Calculated properties

[MACE-MPA-0 (machine-learned potential)] BaCaScTaO6 (space group F-43m) (remark: doubtful: the cell and its end members may not have kept one structure): energy of mixing from Ba2ScTaO6 and Ca2ScTaO6 in the Fm-3m structure = 8.063 meV/atom